Simulation summary

La$_{6}$As$_{2}$TeS$_{3}$ [C2/m, monoclinic] by HSE06 -> calculated band gap with spin-orbit coupling 0.00 eV
intermetallic MoPd$_{4}$Au [Pmmm, orthorhombic] by r2SCAN -> calculated band gap with spin-orbit coupling 0.00 eV
Au2PdIn [P4/mmm] by r2SCAN -> calculated band gap with spin-orbit coupling 0.00 eV
intermetallic Au$_{8}$Zn [Immm, orthorhombic] by r2SCAN -> calculated band gap with spin-orbit coupling 0.00 eV
CuCoTe$_{4}$ (copper cobalt telluride) [C2/m, monoclinic] by HSE06 -> calculated band gap with spin-orbit coupling 0.00 eV
La$_{4}$Bi$_{3}$Sb (lanthanum bismuth antimonide) [P2/c, monoclinic] by HSE06 -> calculated band gap with spin-orbit coupling 0.00 eV
CaHgGe (calcium mercury germanide) [P6$_{3}$mc, hexagonal] by HSE06 -> calculated band gap with spin-orbit coupling 0.00 eV
Ba2AgAuSb2 [P-6m2] by HSE06 -> calculated band gap with spin-orbit coupling 0.00 eV
HgBiSb (mercury bismuth antimonide) [C2/m, monoclinic] by HSE06 -> calculated band gap with spin-orbit coupling 0.00 eV
MgSnBi2 [I-42d, #122] by HSE06 -> calculated band gap with spin-orbit coupling 0.00 eV
BaPdPtAs$_{2}$ (barium palladium platinum arsenide) [I4/mmm, tetragonal] by HSE06 -> calculated band gap with spin-orbit coupling 0.00 eV
Hf$_{2}$Rh$_{5}$AlB$_{2}$ (hafnium rhodium aluminum boride) [P4/mbm, tetragonal] by r2SCAN -> calculated band gap with spin-orbit coupling 0.00 eV
SrAuP [P63/mmc] by HSE06 -> calculated band gap with spin-orbit coupling 0.00 eV
La$_{2}$Au$_{5}$Ge$_{3}$ (lanthanum gold germanide) [Ibam, orthorhombic] by r2SCAN -> calculated band gap with spin-orbit coupling 0.00 eV
Li$_{3}$Pt$_{2}$P (lithium platinum phosphide) [I4$_{1}$/amd, tetragonal] by r2SCAN -> calculated band gap with spin-orbit coupling 0.00 eV
intermetallic YCuSn [P4/nmm, tetragonal] by r2SCAN -> calculated band gap with spin-orbit coupling 0.00 eV